Task: estimate the r²SCAN+U result for PtMoO4 (space group P4/n).
Answer: net moment 0.00 μB/atom